Calculated properties

Crystal  System  Method  Remark  Result
elementary reaction Ru(acac)3(ads) → Ru(acac)2(ads) + acac(ads) on the Ru(0001) surface  acac: acetylacetonate  rev-vdW-DF2  this method missed its lab check; an adsorbed state has a lower form, perhaps behind a barrier; DFT didn't follow the whole path  activation barrier from the adsorbed reactant 0.27 eV
tetragonal-phase Hf0.5Zr0.5O2 with space group P42/nmc  coherent with the (001) plane of the polar phase at +1% biaxial strain, in its own most stable orientation, one SQS supercell (Hf16Zr16O64)  r2SCAN+rVV10  -  mean Bader charge of Hf 2.73 e; mean Bader charge of Zr 2.69 e; mean Bader charge of O -1.36 e